Computed values

Crystal  Space group  Functional  Remark  Result
Co-Pd compound CoPd5  #65  PET-OMat-S (machine-learned potential)  -  Voigt–Reuss–Hill shear modulus 57.27 GPa; VRH Young's modulus 153.0 GPa; Poisson's ratio (Voigt–Reuss–Hill average) 0.336; polycrystalline longitudinal sound velocity 4.565 km s⁻¹; speed of sound (shear waves, polycrystal) 2.269 km s⁻¹; Debye temperature from elastic constants 309.4 K
V-Mn-Sn compound VMn2Sn  #123  RPA@PBEsol  doubtful: it includes the strain energy of another functional's geometry  formation enthalpy -0.04 eV atom⁻¹
Mg4Sn2S3Se3  #8  BLYP  -  calculated E_g^dir 1.356 eV
HfTa4C3N  #8  LDA (VWN)  -  density of states within about 0.2 eV of the Fermi energy 0.435 states/eV per atom